Calculated properties

HISS run on B on Si's site with added H near the interface of SiO2 on Si0.75Ge0.25(001) strained to Si, 3.5 Å from interface 1 on the Si0.75Ge0.25 side (remark: one site in one model; not checked against measurements) finished: binding energy of H relative to a free H atom (positive if bound), charge state -1 before and after binding = 0.98 eV, Eb vs. free H atom (EF = EV of Si0.75Ge0.25, positive when bound) = 2.41 eV, H binding energy relative to the gas-phase atom (positive when bound, EF midway between the VBM and CBM of Si0.75Ge0.25) = 1.82 eV, binding energy relative to an isolated H atom with the Fermi level at the conduction band minimum of Si0.75Ge0.25 (positive = bound) = 1.23 eV
r²SCAN run on N_O accompanied by added H near the interface of an a-SiO2 layer on a-InGaZnO4 (model #2), distance from interface 1 into the amorphous InGaZnO4: 6.4 Å (remark: one site in one model; includes a wider rearrangement of the stack; an unsure charge correction; the defect moves or rebonds away from this site; its depth differs with its charge; not checked against measurements) finished: binding energy of H relative to a free H atom (positive if bound), charge state +4 before and after binding = 2.86 eV
HSE06 run on C on Ga's site with added H near the interface of Al2O3 on cation-terminated In0.5Ga0.5As(001), distance into In0.5Ga0.5As from interface 1: 2.9 Å (upper cation-terminated (001) face of In0.5Ga0.5As, Al2O3 overlayer) (remark: one site in one model; includes a wider rearrangement of the stack; not checked against measurements) finished: binding energy of H relative to a free H atom (positive if bound), charge state +1 before and after binding = 2.59 eV
r²SCAN run on Si dangling bond (backed by two Si and one O) with added H near the interface of Al-doped HfO2/SiO2 on Si(001), at a depth of 0.5 Å in Si, measured from interface 4 between its lower (001) face and SiO2 (remark: one site in one model; a lower structure may be missing; the same calculation in HSE06 missed its lab check) finished: binding energy of H relative to a free H atom (positive if bound), charge state 0 before and after binding = 3.66 eV, dissociation energy to release a free H atom with the Fermi level at the VBM of Si (positive if bound) = 3.66 eV, BE relative to gas-phase atomic H (EF = (EC + EV)/2 of Si, positive = favorable binding) = 3.66 eV, Eb vs. free H atom (EF = EC of Si, positive if bound) = 3.66 eV
HSE06 run on Ga-site vacancy with H added, near the interface of pseudomorphic Al0.25Ga0.75N on GaN(0001), 4.2 Å into the Al0.25Ga0.75N from interface 1, the Ga face, (0001), of GaN against Al0.25Ga0.75N (remark: one site in one model; not checked against measurements) finished: binding energy of H relative to a free H atom (positive if bound), charge state 0 before and after binding = 4.82 eV, binding energy of H relative to a free H atom (positive if bound), charge state -1 before and after binding = 4.95 eV, binding energy of H relative to a free H atom (positive if bound), charge state -2 before and after binding = 5.03 eV, H binding energy relative to the gas-phase atom (positive when bound, EF midway between the VBM and CBM of GaN) = 4.95 eV, binding energy relative to an isolated H atom with the Fermi level at the conduction band minimum of GaN (positive = bound) = 4.00 eV
HISS run on V_N–H complex near the Si3N4/polar GaN interface, 1.4 Å from the Si3N4/Ga-face GaN(0001) interface (interface 1), on the GaN side (remark: one site in one model; the defect moves or rebonds away from this site; the passivant doesn't stay bonded at the defect; its depth differs with its charge; not checked against measurements) finished: binding energy of H relative to a free H atom (positive if bound), charge state -1 before and after binding = 2.15 eV, binding energy relative to an isolated H atom with the Fermi level at the conduction band minimum of GaN (positive = bound) = 2.27 eV
HISS run on B occupying a lattice site of Si with additional H near the interface between a film of HfO2 and its Si(001) substrate, 8.6 Å below the upper HfO2/Si(001) interface (interface 1), in the Si (remark: one site in one model; not checked against measurements) finished: binding energy of H relative to a free H atom (positive if bound), charge state -1 before and after binding = 1.00 eV, dissociation energy to release a free H atom with the Fermi level at the VBM of Si (positive if bound) = 2.66 eV, BE relative to gas-phase atomic H (EF = (EC + EV)/2 of Si, positive = favorable binding) = 1.95 eV, Eb vs. free H atom (EF = EC of Si, positive if bound) = 1.25 eV